Calculated properties

With r2SCAN, we obtain for HfZn5 in Cmmm an elastic constant C44 of 54.8 GPa, an elastic constant C55 of 55.0 GPa and an elastic constant C66 of 75.5 GPa. Calculations on ordered FeSb1.5As0.5 in Pm with r2SCAN yield an elastic constant C44 of 50.7 GPa, an elastic constant C55 of 95.2 GPa, an elastic constant C66 of 82.0 GPa, an elastic constant C15 of 3.9 GPa, an elastic constant C25 of 8.0 GPa and an elastic constant C35 of -7.2 GPa. Calculations on Sr2RhAuAl4 in Amm2 with r2SCAN yield an elastic constant C11 of 114 GPa, an elastic constant C12 of 50.3 GPa, an elastic constant C13 of 29.8 GPa, an elastic constant C22 of 142 GPa, an elastic constant C23 of 26.4 GPa and an elastic constant C33 of 78.5 GPa. With r2SCAN+rVV10, we obtain for C16H12Cd3N2O16 in P-1 an elastic constant C45 of 5.9 GPa, an elastic constant C46 of -3.0 GPa and an elastic constant C56 of 0.5 GPa.